1. a-In–Ga–Zn–O with cation ratio In:Ga:Zn = 1:4:1, O atom (bonded to 1 In, 1 Ga and 1 Zn; 3.21 Å from the defect) at an O vacancy holding two H (charge +2; as one H on metal and a hydroxyl; the missing O was bonded to 1 In, 1 Ga and 2 Zn; nearest metals Zn at 1.9 Å, Zn at 2.0 Å, Ga at 2.2 Å, In at 2.4 Å and Ga at 3.5 Å): r2SCAN (remark: not checked against measurements; a learned potential made the glass; the structure isn't a minimum in HSE06; without the cell's charged background, about 0.2 eV higher per unit of positive charge; with the core hole its sign may differ) O 1s XPS binding energy shift (initial-state approximation) referenced to the mean of all O sites in the defect-free film -0.32 eV, O 1s binding energy shift without final-state effects, relative to the same atom in the absence of the defect 0.02 eV
2. Hf0.25Zr0.75O2 in the tetragonal P42/nmc structure with Ga replacing 12.5% of the cations, charge-balanced by vacancies on 3.12% of the O sites, stress-free, Zr21Hf7Ga4O62 SQS supercell, one configuration: r2SCAN+rVV10 (remark: the tetragonal cell is distorted, and is tetragonal only on average) crystal density 6.961 g/cm^3, effective polar-mode frequency 281 cm⁻¹
3. reaction Al(C2H5)3* → Al(C2H5)2* + C2H5* on Al-terminated θ-CuAl2(001) precovered with 3.3 (Cp) per nm², surface cell area 1.83 nm²: harmonic transition-state theory on optB88-vdW//rev-vdW-DF2 (remark: the same calculation in rev-vdW-DF2 missed its lab check on clean surfaces' barriers; the surface itself rearranges; the layer rearranges into a higher form than its reference, and a lower one may exist; the search may have missed a lower arrangement of the layer; the barrier may be far too high, as the top wasn't joined to the reactant; getting through the layer probably has a higher barrier; no saddle, as the path falls straight to the products; may be too fast, as any rise to the separated fragments isn't counted) lg(k_fwd/s⁻¹) at 200 °C -5.9, lg(k_fwd/s⁻¹) at 300 °C -3.0, lg(k_fwd/s⁻¹) at 400 °C -1.0, log10 of the reactive sticking coefficient at 300 °C, neglecting site blocking by the layer -10.8
4. the aqueous equilibrium [Ru(C2HO4)(H2O)5]⁺ ⇌ [Ru(C2O4)(H2O)4] + H2O + H⁺, ligand, in any protonation state: oxalate: ωB97M-V/SMD//B3LYP-D4 with no outer waters and a literature proton hydration energy (remark: this method missed its lab check; the method's mean absolute error on like measurements is 4.1 log units) pKa value at 25 °C -3.0, ΔG° of reaction at 25 °C -17.0 kJ/mol
5. pristine (10-10) surface of wurtzite ZnO, ordered monolayer of the amine C12H27N (R-NH2 → RNH2*, R = dodecyl), 3-molecule cell, 4.47 molecules/nm²: BEEF-vdW on rev-vdW-DF2 geometries (remark: this kind of calculation missed its lab check; such changes were mostly too negative) work function change upon coating (vacuum level shift, no band bending) -2.58 eV
6. HfO2(-111) (monoclinic, chlorinated surface, 9.2 Cl/nm²), reaction Hf* + 4 Cl* + 4 H2O(g) → Hf vacancy + Hf(OH)4(g) + 4 HCl(g) at a top Hf atom (originally bonded to 4 O and 3 Cl), 1.31 nm² surface cell: RPBE//r2SCAN+rVV10 (remark: r2SCAN+rVV10 missed its lab check on which materials etch; includes the strain of a crowded layer; may include a rearrangement of the surface) ΔE_rxn per atom removed (overall reaction) -0.95 eV
7. reaction RhCp(CO)2* → Rh(cyclo[CCHCHCHCH])(CO)2* + H* on Rh(211) precovered with 7.9 O per nm², surface cell area 1.78 nm²: rev-vdW-DF2 (remark: the layer rearranges into a higher form than its reference, and a lower one may exist) C–H distance in the transition state, breaking bond 1.69 Å, TS imaginary mode frequency with a frozen slab (absolute value) 638 cm⁻¹, total net Bader charge of the adsorbed species in the TS geometry -0.09 e, ZPVE correction to the forward barrier height -0.10 eV
8. Si2CN4 (Aea2), Mn interstitial (Mn_i): DD-RSH-CAM (remark: a lower state may be missing; the carriers may be the host's own; a charge may not be stable; this method missed its lab check) lowest stable charge state q -3 e
9. Mo(110)/w-Al0.67Sc0.33N(0001)/Mo(110) capacitor in short circuit, 8 cation planes thick, ordered alloy with zigzag chains of the rarer cation, bcc Mo strained to fit the film, single domain, with In in place of all the outermost cations at its top interface, polarized toward the top interface: RPBE on r2SCAN+rVV10 geometries (remark: not checked against measurements; an interface reacted) E_z in the film (+z along the out-of-plane polarization) 1.1 MV/cm
10. dissociation of gaseous SeCl(NiPr2) into SeCl and NiPr2: PBE0-D3(BJ)//ωB97X-D3(BJ) (remark: not checked against measurements) bond dissociation energy at 0 K 2.29 eV
11. wurtzite BeO (P6_3mc), Bi on the Be site (Bi_Be): r2SCAN nearest-neighbor Bi-O distance (charge state +3) 1.97 Å, distance of the Bi atom from the lattice site, charge +3 0.13 Å, nearest-neighbor Bi-O distance (charge state +2) 2.04 Å, distance of the Bi atom from the lattice site, charge +2 0.03 Å, nearest-neighbor Bi-O distance (charge state +1) 2.11 Å, distance of the Bi atom from the lattice site, charge +1 0.03 Å
12. reaction Co(iPr-amd)2* → Co(CH3CH(CH3)NC(CH3)NC(CH3)CH3)(iPr-amd)* + H* on Co/Si-terminated CoSi(100) precovered with 14.1 Si per nm², 1.56 nm² cell, iPr-amd: N,N'-diisopropylacetamidinate: r2SCAN+rVV10//rev-vdW-DF2 (remark: the same calculation in rev-vdW-DF2 missed its lab check on clean surfaces' barriers; the surface itself rearranges; DFT didn't follow the whole path; the slab's lower magnetic state isn't used; may be bound too weakly, as this method favours another spin; it binds differently on the clean surface) ΔE_TS relative to the clean surface (gas-phase reference for both) 2.96 eV
13. α-quartz SiO2(10-10) with a vicinal silanol density of 7.6 nm⁻², etch step (*O)2SiF2 + HF(g) + HF(g) → (*O)SiF3 + *OH + HF(g) (HF breaking the Si-O back bond, with a second HF as the proton's relay; once the site has reacted with 1 HF), 1.31 nm² surface cell: HSE06-D3(BJ)//r2SCAN+rVV10 (remark: r2SCAN+rVV10 missed its lab check on barriers; a higher saddle may lie on the way) forward barrier from the adsorbed state 1.95 eV, transition state energy E_TS referenced to the free reactants 0.72 eV, reverse barrier height measured from the adsorbed product state 0.84 eV
14. O vacancy filled by one H in amorphous In-Sn-Zn oxide, In:Sn:Zn atomic ratio 4:1:1, per-site values, averaged: HISS (remark: a learned potential made the glass; not checked against measurements; leaves out levels buried in the valence band, so may be too shallow; some of its traps are shallow in r2SCAN, and may ionise in a larger cell) filled Kohn-Sham defect level relative to the conduction band minimum, charge -1 -1.02 eV
15. Si0.5Ge0.5(100), with OH on each dimer's Si and H on its Ge, on alternate sides of the row, F atom (in F2N; bonded to N; accepting an H bond from O; one of 2 alike) of reacted NF3 (split into F2N (on Ge) and F (on Si)), coverage 0.82 per nm²: r2SCAN+rVV10 (remark: one random arrangement of the alloy; other products may be lower) interatomic distance between bonded F and N atoms 1.44 Å, acceptor···H separation in the H bond accepted from O–H 2.09 Å, height above the topmost non-hydrogen atom of the adsorbate-free surface 0.7 Å
16. A-La2O3, Sr-H pair (Sr_La–H_i), charge -1, spin 1/2, about Cs symmetry, nucleus: La with 7 O at 2.32 to 2.81 Å, 4.76 Å from the atom with the most spin: DD-PBE0 on HSE06 geometries (remark: this charge is never the stable one; the isotropic part lacks core polarization) ¹³⁹La isotropic hyperfine coupling constant 23.3 MHz, axial component T of the ¹³⁹La A-tensor (A∥ = a_iso + 2T) 3.56 MHz